Computed values

NiSi [Pmmn, #59], biaxial ε_∥ = +3.6%, (001) plane by PBE => longest distance from Ni to its first shell of neighbours 2.730 Å, strain normal to the (001) plane -1.688 %
cubic Na2S, biaxial ε_∥ = -1.6%, (001) plane by PBE => density 1.878 g/cm³, mean distance to the nearest neighbour 2.820 Å, shortest distance from Na to its first shell of neighbours 2.820 Å, longest distance from Na to its first shell of neighbours 2.820 Å, strain normal to the (001) plane 0.956 % [measured: unstrained Na2S (fluorite, Fm-3m): density 1.86 g/cm³ (pycnometric)]
PtTe2 [P-3m1] by r²SCAN => density of states within about 0.2 eV of the Fermi level 0.389 states/eV per atom, mean Fermi velocity 5.512 10⁵ m/s
Ta3VO10 [Pm, #6], biaxial ε_∥ = +0.75%, (100) plane by r2SCANh => theoretical smallest direct gap 2.711 eV
Cd2PI [P3m1, #156] by rev-vdW-DF2 (remark: without LO-TO splitting) => highest zone-center phonon frequency 290 cm⁻¹
Co6AgNi [P-6m2, #187] by r²SCAN => formation energy 0.16 eV per atom
ordered Hg0.5Zn0.5Br2, 2D sheet by MACE-MPA-0 (machine-learned potential) (remark: doubtful: it relaxed to a cell whose proportions differ from the given one's by over 8%) => mean in-plane Young's modulus of the sheet 11.62 N/m
TiSiC2 [R3m], +0.8% uniaxial strain along [0001] by r2SCAN+D3(BJ)-ATM => lowest optical phonon at the zone centre (negative if imaginary) 178.2 cm⁻¹
Sn3SSe5 [P3m1, #156] by r2SCAN+rVV10 (remark: doubtful: it includes the strain energy of another functional's geometry) => formation energy -0.45 eV per atom
MoTe4Br [P-1] by PBE0@PBE => theoretical band gap 1.85 eV
ordered Hf0.5Zr0.5O2 [P-4m2, #115], biaxial ε_∥ = -1.6%, (001) plane by SevenNet-0+D3(BJ) (machine-learned potential) => energy relative to the unstrained cell 9.446 meV/atom, mean in-plane stress, positive in tension -8.453 GPa
AlGaSb2 [P-4m2] by LDA => volume 28.5 Å³ per atom
LuCo4P4 [P42/nmc, #137] by PBE => lattice constant a 5.661 Å, lattice constant c 7.212 Å
rutile (TiO2) by PBE => theoretical smallest direct gap 1.822 eV [measured: smallest direct gap 3.2 eV (rutile)]
Ti2AlSe4 [Fd-3m], at 9 GPa by SCAN (remark: doubtful) => largest spin moment on one atom 1.040 μB
ordered Ba0.5Sr0.5HfO3 [P4/mmm, #123], biaxial ε_∥ = -0.5%, (001) plane by PET-OMAD-S (machine-learned potential) => energy relative to the unstrained cell 0.852 meV/atom, mean in-plane stress, positive in tension -1.965 GPa
WRuIrCo [Pmmm, #47], -1.5% uniaxial strain parallel to [100] by optB88-vdW (remark: without LO-TO splitting) => highest zone-center phonon frequency 231 cm⁻¹
WMo3S3Te5 [Cm], +1.2% shear strain between [010] and [001] by rVV10 => hole mass (harmonic mean over directions) 1.917 m_e, energy relative to the unstrained cell 0.570 meV/atom, shear stress 0.644 GPa
ordered MoSe1.2Te0.8 [P3m1, #156] by rev-vdW-DF2 => volume 22.3 Å³ per atom
LaSi2TaO8 [I-4m2] by SevenNet-0 (machine-learned potential) => lowest optical phonon at the zone centre (negative if imaginary) 105.6 cm⁻¹
TiCoNi2Al2 [Amm2, #38] by r²SCAN => lattice constant a 4.058 Å, lattice constant b 4.049 Å, lattice constant c 9.005 Å, density 6.242 g/cm³, mean distance to the nearest neighbour 2.419 Å, shortest distance from Ni to its first shell of neighbours 2.394 Å
ordered MoS1.5Se0.5, 2D sheet, uniaxially strained by +0.75% along a shortest lattice vector by r²SCAN => lattice constant a 3.241 Å, lattice constant b 5.556 Å, mean distance to the nearest neighbour 2.423 Å, height between the outermost atoms 3.254 Å, shortest distance from Mo to its first shell of neighbours 2.395 Å, longest distance from Mo to its first shell of neighbours 2.531 Å
Ni2In-type CaH2 [P63/mmc] by r²SCAN => density 2.090 g/cm³, mean distance to the nearest neighbour 2.322 Å, lattice constant a 3.806 Å, lattice constant c 5.333 Å, shortest distance from Ca to another atom 2.197 Å [measured: CaH2 (Pnma): density 1.9 g/cm³ (298 K)]
CuZrTeO6 [P42nm] by PBEsol => volume 11.7 Å³ per atom